Mg7Sc (I4/mmm), neutral magnesium-on-scandium antisite defect (MgSc), 72 atoms per supercell | TASK | DOS within ~0.4 eV of EF: 0.441 states/eV per atom
Pd7Cu4Ga (P-3m1), rhodium substitutional on palladium (RhPd) (next to 6 Cu and 8 Pd), 1 out of 21 | PBEsol (remark: doubtful: the average over energy may be far from the value at the Fermi level itself, and can even change the other way) | DOS within ~0.4 eV of EF: 0.765 states/eV per atom
Hf2TiSe2Te4, bismuth substitutional on tellurium (BiTe) (next to 3 Hf) in a sheet, 1 out of 12 | WC | DOS within ~0.4 eV of EF: 0.368 states/eV per atom
Zr4PtGa3 (Pmm2), neutral native gallium interstitial (Ga_i), 32 atoms per supercell | HSE12s | DOS within ~0.4 eV of EF: 0.505 states/eV per atom
La2PTe (R3m), neutral tellurium-on-phosphorus antisite defect (TeP), 28 atoms per supercell | LDA | DOS within ~0.4 eV of EF: 0.513 states/eV per atom
Ta2Nb2W7Mo (P3m1), neutral W vacancy (next to 4 Ta and 4 W), 36-atom cell | r2SCAN+SOC | DOS within ~0.4 eV of EF: 0.554 states/eV per atom
V5CAs3 (P63/mcm), manganese substitutional on vanadium (Mn_V) (8-fold site), 1 out of 20 | r²SCAN | DOS within ~0.4 eV of EF: 0.711 states/eV per atom | spin polarization around the Fermi energy: 15.59 % | total magnetic moment per cell: 9.238 μB | maximum site-projected spin moment: 3.309 μB
V3Ru5 (Pbam) | LDA | DOS within ~0.4 eV of EF: 0.623 states/eV per atom
ScSi (P21/m) | rMS-RPBEl | DOS within ~0.4 eV of EF: 0.500 states/eV per atom
Pt2In3 (P-3m1), palladium substitutional on platinum (PdPt), 1 out of 18 | r2SCAN+SOC | DOS within ~0.4 eV of EF: 0.220 states/eV per atom
MgTiPdIn (P4mm) | r2SCAN+rVV10 | DOS within ~0.4 eV of EF: 0.729 states/eV per atom
TaNi3 (P63/mmc), vanadium substitutional on tantalum, 1 out of 6 | r2SCAN+SOC | DOS within ~0.4 eV of EF: 0.572 states/eV per atom
Hf5Fe4Al (P4/mmm), Ti substituting for Hf (site 1 of 3), 1 in 20 | PBEsol | DOS within ~0.4 eV of EF: 0.628 states/eV per atom | spin polarization around the Fermi energy: 24.35 % | total magnetic moment per cell: 3.447 μB | maximum site-projected spin moment: 0.587 μB
Ca2Au3Sn2 (C2/m), neutral tin-on-gold antisite defect (SnAu) (11-fold site), 42 atoms per supercell | GAM | DOS within ~0.4 eV of EF: 0.333 states/eV per atom
SrMg6Zn4 (P-6m2) | TM | DOS within ~0.4 eV of EF: 0.381 states/eV per atom
Mn3Zn2Ga2 (C2/m), neutral He interstitial, 28-atom cell | PBEsol | DOS within ~0.4 eV of EF: 0.650 states/eV per atom | spin polarization around the Fermi energy: -21.44 % | total magnetic moment per cell: 31.33 μB
La3Ga3Al (P-1), neutral missing aluminum atom (VAl), 28 atoms per supercell | HSEsol | DOS within ~0.4 eV of EF: 0.578 states/eV per atom
CsCl-type PdCu, niobium substitutional on palladium (NbPd), 1 out of 16 | r²SCAN (remark: doubtful: the average over energy may be far from the value at the Fermi level itself, and can even change the other way) | DOS within ~0.4 eV of EF: 0.470 states/eV per atom
Hf2Pd9Bi (P4/mmm) | vdW-DF2 | DOS within ~0.4 eV of EF: 0.336 states/eV per atom
VRu2Si (P4/mmm), chromium substitutional on vanadium (Cr_V), 1 out of 8 | r2SCAN+rVV10 (remark: doubtful) | DOS within ~0.4 eV of EF: 0.601 states/eV per atom | total magnetic moment per cell: 8.262 μB
RuRhAlSi (F-43m), neutral aluminum-on-silicon antisite defect (AlSi), 32 atoms per supercell | SCAN | DOS within ~0.4 eV of EF: 0.245 states/eV per atom
SrRu4Sb12 (Im-3) | optB88-vdW | DOS within ~0.4 eV of EF: 0.663 states/eV per atom
Ca2AgZn3Sn4 (C222), gallium substitutional on tin (GaSn) (site 2 of 3), 1 out of 12 | r2SCAN+SOC | DOS within ~0.4 eV of EF: 0.251 states/eV per atom
mitrofanovite Pt3Te4 (R-3m), Sc substituting for Pt (next to 3 Pt and 3 Te), 1 in 12 | r²SCAN | DOS within ~0.4 eV of EF: 0.379 states/eV per atom
Hf6PtBi (Pm-3), zinc substitutional on platinum (ZnPt), 1 out of 4 | PBEsol | DOS within ~0.4 eV of EF: 0.791 states/eV per atom
MgScPd6 (P4/mmm) | SCAN | DOS within ~0.4 eV of EF: 0.793 states/eV per atom
Al2NP (P-4m2), oxygen substitutional on nitrogen (ON), 1 out of 8 | r²SCAN | DOS within ~0.4 eV of EF: 0.059 states/eV per atom
Mg5Zn2In (Fmmm), Cd substituting for In, 1 in 4 | PBEsol | DOS within ~0.4 eV of EF: 0.364 states/eV per atom
YNi4Sb2 (P42/mnm), neutral Sb-on-Y antisite, 28-atom cell | HSE06 | DOS within ~0.4 eV of EF: 0.499 states/eV per atom
Sc5Sb4Se (I4/m) | MS0 | DOS within ~0.4 eV of EF: 0.269 states/eV per atom
PtAu (R-3m) | r²SCAN | DOS within ~0.4 eV of EF: 0.622 states/eV per atom
Ir4PtAl5 (P4/mmm), germanium substitutional on aluminum (GeAl) (next to 8 Ir), 1 out of 20 | r2SCAN+SOC | DOS within ~0.4 eV of EF: 0.216 states/eV per atom